isolated slab with 6 metal-atom layers built from bulk ferroelectric Pca21 ZrO2 in the (001) orientation, polar axis c, 1×2 cell, with 2 × (OH⁻ added on the positive face and H⁺ added on the negative face), doped with 1 Al for Zr and 1 interstitial H per 53 Å² cell, dopants in the outermost cation layer at the polarization's negative face | r²SCAN+rVV10 (remark: this method missed its lab check) | ΔE_seg vs. mid-slab site (< 0 if segregation is favored) -1.375 eV per Al
a free-standing (-111) film of 6 cation layers cut from monoclinic (P21/c) HfO2, 2×1 cell, bare, doped with 2 Al for Hf and 1 O vacancy per 87 Å² cell, dopants in the outermost cation layer | r²SCAN+rVV10 (remark: this method missed its lab check) | ΔE_seg vs. mid-slab site (< 0 if segregation is favored) -1.045 eV per Al